Compound & Space group & System & Method & Remark & Result \\
\hline
gaseous Cu(OtBu) & - & name: (tert-butoxo)copper & ωB97X-D3(BJ) & - & Cu–O interatomic distance 1.799 Å \\
gaseous Mo(NHSi(NH2)3)Cl4 & - & - & ωB97M-V//ωB97X-V & - & ground-state spin multiplicity 2 \\
LaSi2 & #141 & - & r2SCAN meta-GGA & not checked against measurements & energy of formation of a Schottky defect per formula unit in the dilute limit 2.26 eV; energy to form two complementary antisites, unbound and far apart 7.36 eV; La Frenkel defect formation energy per pair, non-interacting limit 8.75 eV; Si Frenkel defect formation energy per pair, non-interacting limit 3.32 eV \\
SiBrCl3* → SiCl3* + Br* on the Si-terminated tetragonal WSi2(112) surface & - & - & rev-vdW-DF2 & - & d(Si–Br) at the transition state for the bond being cleaved 2.30 Å; modulus of the imaginary harmonic frequency of the transition structure on a rigid slab 72 cm-1; net Bader charge on the adsorbate in the activated complex -0.30 e; zero-point energy correction to the forward activation energy -0.02 eV \\
the reaction W((CH3)3CN)2* → W(CH3C(CH2)(CH3)N)((CH3)3CN)* + H* on W(110) & - & - & r2SCAN+rVV10//rev-vdW-DF2 & the same calculation in rev-vdW-DF2 missed its lab check & activation energy from the adsorbed reactant 0.50 eV \\
wurtzite AlN with La on 25% of the cation sites & - & stress-free, one quasi-random Al36La12N48 cell, single domain & DFT-LDA & not checked against measurements & piezoelectric modulus e33 1.29 C/m2; piezoelectric modulus e31 -0.80 C/m2; piezoelectric modulus e15 -0.68 C/m2; substrate-clamped piezoelectric coefficient (e31,f) -1.30 C/m2 \\
hydroxylated monoclinic HfO2(-111), with 2.3 terminal OH and 2.3 bridging OH per nm² & - & I atom (in HfI2; bonded to Hf, and to Hf of the surface; accepting an H bond from O) of the adsorbed product of the step O-H* + O-HfI3* → (O)2HfI2* + HI (earlier: HfI4 binds at O-H and loses I as HI), coverage 0.76 per nm² & r2SCAN ΔSCF on r2SCAN+rVV10 geometries & its lab check passed, but had no case like this; the product may have lower forms & EB(I 3d5/2) (adsorbate-free surface E_vac = 0, calibrated to one experimental line) 624.06 eV \\
wurtzite-structure Al0.67Sc0.33N with 2.08% of its cation sites occupied by B & - & fully relaxed, single Al31Sc16BN48 SQS & r2SCAN meta-GGA & - & c-axis longitudinal acoustic velocity with piezoelectric stiffening 8.87 km/s \\
a-InGaZnO4 obtained at a quenching rate of 3 K ps⁻¹ & - & Ga atom (bonded to 4 O; 2.53 Å from the defect) at interstitial H (charge -1; as a hydroxyl; nearest metals Ga at 2.4 Å, Zn at 2.5 Å, Ga at 2.5 Å, Zn at 2.7 Å and Zn at 2.8 Å) & r2SCAN meta-GGA & not checked against measurements; a learned potential made the glass; it may ionize in a larger cell; metals trap two of the electrons, and in HSE06 such forms are almost never as stable as charge +1; includes a lasting rearrangement of the glass; without the cell's charged background, about 0.2 eV higher per unit of positive charge; with the core hole its sign may differ & initial-state chemical shift of the Ga 1s binding energy from its mean in the defect-free film -0.48 eV; ΔEB(Ga 1s, initial state) with respect to the same site in the defect-free cell -0.22 eV \\
NO overlayer on NiSi(010) (mixed Ni/Si termination, b < a < c) & - & supercell area of 1.16 nm² & rev-vdW-DF2 & not checked against measurements; the surface itself rearranges & average binding energy per adsorbate at 8.7 per nm², with negative meaning bound -1.91 eV; average binding energy per adsorbate at 10.4 per nm², with negative meaning bound -1.78 eV \\
intermediate minimum on the potential energy surface for the gas-phase ligand exchange RhCl(PF3)2 + AlH(CH3)2 → RhH(PF3)2 + Al(CH3)2Cl & - & S = 0, new bonds formed and old bonds not yet broken & PW6B95-D3(BJ)//ωB97X-D3(BJ) & not checked against measurements & relative enthalpy at 298 K (vs. separated reactants) -244.2 kJ/mol \\
bulk crystalline CuCl2 & C2/m & etch reaction CuCl2(s) + THF(g) → CuCl2(THF)(g) & HSE06-D3(BJ)//r2SCAN+rVV10 & only r2SCAN+rVV10 has a lab check's verdict & energy of the overall reaction per atom removed 1.07 eV \\